First-principles data

Compound	Case	Theory	Remark	sum of B atomic spin populations [electrons]	sum of C atomic spin populations [electrons]	sum of N atomic spin populations [electrons]
zinc-blende BN	C dopant on a B site paired with a C dopant on a B site, spin-1/2 center with charge -1 and roughly C1 symmetry	DFT-HSE06	this charge is never the stable one	0.10	0.52	0.38